DFT results

(0 0 1) BaSiSe3 surface [C2/m, No. 12], 21.3 Å slab; vdW-DF3-opt1; calculated VBM–CBM gap 2.3 eV
(11-20) MgBeZnTe3 surface [P3m1, No. 156], 8.5 Å slab; HISS+SOC; calculated VBM–CBM gap 3.1 eV
(0 0 1) CoNiSi surface [Pnma, No. 62], 14.0 Å slab; HSE06; calculated VBM–CBM gap 0.0 eV
(1 1 0) RbPS3 surface [Immm, No. 71], 10.7 Å slab; PBEsol; calculated VBM–CBM gap 1.8 eV